First-principles data

| compound | symmetry | system | method | calculated band gap [eV] |
|---|---|---|---|---|
| hexagonal BaRbSb | P6<sub>3</sub>/mmc | start: r²SCAN | GW (G₀W₀@r2SCAN) | 1.25 |
| tetragonal CeCoIrSi<sub>2</sub> | I-4m2 | - | r2SCAN | 0.00 |
| CsTlSb2O4 | C2 | start: r²SCAN | GW (G₀W₀@r2SCAN) | 3.75 |
| monoclinic AlIn<sub>3</sub>SSe<sub>5</sub> | Pm | - | r2SCAN+rVV10 | 0.90 |
| rhombohedral PSbSe<sub>3</sub> | R3m | start: r²SCAN | GW (G₀W₀@r2SCAN) | 0.70 |
| tetragonal LuRh<sub>2</sub>Y | P4/mmm | - | r2SCAN | 0.00 |
| tetragonal CsO<sub>4</sub>Tl<sub>2</sub>V | I-42m | - | HSE06 | 1.33 |
| hexagonal NaS<sub>7</sub>SiY<sub>3</sub> | P6<sub>3</sub> | - | r2SCAN+rVV10 | 2.51 |